DFT results

Within transition-state theory on RPBE with r2SCAN+rVV10's prefactor, a single C adatom on the Ir(111) surface (remark: the same calculation in r2SCAN+rVV10 missed its lab check on barriers) is found to have a rate constant k$_{hop}$(25 °C) per path, easiest direction of 12 s⁻¹, a rate constant k$_{hop}$(100 °C) per path, easiest direction of 3000 s⁻¹, a rate constant k$_{hop}$(250 °C) per path, easiest direction of 1.7e+06 s⁻¹ and a rate constant k$_{hop}$(400 °C) per path, easiest direction of 5.7e+07 s⁻¹.
isolated Au_ad on Cu(111) (biaxial tension, ε = 1.5%) was studied in transition-state theory on RPBE with r2SCAN+rVV10's prefactor (remark: not checked against measurements; only a scale, as the barrier is under 3 kT), where its rate constant k$_{hop}$(25 °C) per path, easiest direction equals 8.9e+10 s⁻¹, its rate constant k$_{hop}$(100 °C) per path, easiest direction equals 1.5e+11 s⁻¹, its rate constant k$_{hop}$(250 °C) per path, easiest direction equals 2.7e+11 s⁻¹ and its rate constant k$_{hop}$(400 °C) per path, easiest direction equals 3.8e+11 s⁻¹.